## rhombohedral GaAlPAs (R3m, rhombohedral), 1 + 1 superlattice
LDA results
remark: doubtful: it includes the strain energy of another functional's geometry
formation energy: -0.43 eV/atom

## tetragonal PbZrBa<sub>2</sub>O<sub>6</sub> (P4/mmm, tetragonal), 2 + 2 superlattice
PBEsol results
remark: doubtful: it includes the strain energy of another functional's geometry
formation energy: -2.58 eV/atom

## Ge4S3Se4Te (P3m1)
rev-vdW-DF2 results
formation energy: -0.16 eV/atom

## trigonal GaIn<sub>3</sub>Te<sub>2</sub>SeS (P3m1, trigonal), 1 + 1 superlattice
r2SCAN results
remark: doubtful: it includes the strain energy of another functional's geometry
formation energy: -0.53 eV/atom

## trigonal NbTaSe<sub>2</sub>Te<sub>2</sub> (P3m1, trigonal)
r²SCAN+D3(BJ) results
formation energy: -0.69 eV/atom

## Sn2Pb2Se2TeS (P4/mmm), 1 + 1 superlattice
PBEsol results
remark: doubtful: it includes the strain energy of another functional's geometry
formation energy: -0.40 eV/atom

## orthorhombic Al<sub>2</sub>InN<sub>3</sub> (Imm2, orthorhombic)
PBEsol results
formation energy: -0.98 eV/atom

## trigonal TiHfN<sub>2</sub> (P-3m1, trigonal)
PET-OMat-S (machine-learned potential) results
formation energy: -1.48 eV/atom

## tetragonal ZnBaNF (P4/nmm, tetragonal)
PBE results
formation energy: -1.46 eV/atom

## orthorhombic Ni<sub>2</sub>Pt<sub>2</sub>Co<sub>2</sub>FeMn (Pmmm, orthorhombic), 1 + 1 superlattice
PET-OMat-S (machine-learned potential) results
formation energy: -0.17 eV/atom

## tetragonal ZnSrNF (P4/nmm, tetragonal)
PBE results
formation energy: -1.52 eV/atom

## trigonal Cd<sub>4</sub>SrBaAs<sub>4</sub> (P-3m1, trigonal), 2 + 2 superlattice
PBEsol results
remark: doubtful: it includes the strain energy of another functional's geometry
formation energy: -0.61 eV/atom

## trigonal Bi<sub>4</sub>Mg<sub>4</sub>SrBa (P-3m1, trigonal), 2 + 2 superlattice
PBE results
formation energy: -0.61 eV/atom

## monoclinic AlGa<sub>2</sub>BN<sub>2</sub>As<sub>2</sub> (Pc, monoclinic), 2 + 2 superlattice
r2SCAN results
remark: doubtful: it includes the strain energy of another functional's geometry
formation energy: -0.31 eV/atom

## hexagonal SnCuCe (P6<sub>3</sub>/mmc, hexagonal)
PBE results
remark: doubtful: it includes the strain energy of another functional's geometry
formation energy: -0.45 eV/atom

## GaS (gallium monosulfide), sheet
SCAN results
remark: doubtful: it includes the strain energy of another functional's geometry
formation energy: -0.75 eV/atom